Computed values

With WC, we obtain for CuAu-ordered Ga2PAs in P-4m2 (-1% biaxial strain in the (001) plane) an energy difference ΔE with respect to the unstrained lattice of 1.730 meV per atom and a mean in-plane stress σ_∥ (positive = tensile) of -1.289 GPa.

With MACE-MPA-0 (machine-learned potential), we obtain for Sr2CaMgCl8 in Cmmm ((100)-plane biaxial strain: +2%, cell clamped out of plane) an energy difference ΔE with respect to the unstrained lattice of 5.077 meV per atom and a mean in-plane stress σ_∥ (positive = tensile) of 1.283 GPa.

Calculations on RaMoF6 in R-3m (-1% isotropic strain within the (11-20) plane) with r2SCAN (remark: doubtful: the cells may be in different spin or electronic states, so their differences needn't come from the stated change) yield an energy difference ΔE with respect to the unstrained lattice of -18.40 meV per atom.

Calculations on cubic hafnium(IV) nitride in I-43d (+3% isotropic strain within the (110) plane) with PET-MAD-S 1.6 (machine-learned potential) yield an energy difference ΔE with respect to the unstrained lattice of 18.46 meV per atom and a mean in-plane stress σ_∥ (positive = tensile) of 8.326 GPa.

With rev-vdW-DF2, we obtain for HfZrPdS6 in P1 (-1% isotropic strain within the (010) plane) an energy difference ΔE with respect to the unstrained lattice of 1.720 meV per atom and a mean in-plane stress σ_∥ (positive = tensile) of -1.434 GPa.

Calculations on V4Pd5Pt3 in C2 (+1.5% isotropic strain within the (001) plane) with PET-OMat-S (machine-learned potential) yield an energy difference ΔE with respect to the unstrained lattice of 5.027 meV per atom and a mean in-plane stress σ_∥ (positive = tensile) of 3.629 GPa.

With r2SCAN, we obtain for karrooite (magnesium dititanate) in Cmcm (+0.8% isotropic strain within the (010) plane) an energy difference ΔE with respect to the unstrained lattice of 1.233 meV per atom and a mean in-plane stress σ_∥ (positive = tensile) of 2.437 GPa.

Calculations on NaZnSb (sodium zinc antimonide) in P4/nmm ((001)-plane biaxial strain: +3%, cell clamped out of plane) with MACE-MPA-0 (machine-learned potential) yield an energy difference ΔE with respect to the unstrained lattice of 9.574 meV per atom and a mean in-plane stress σ_∥ (positive = tensile) of 1.909 GPa.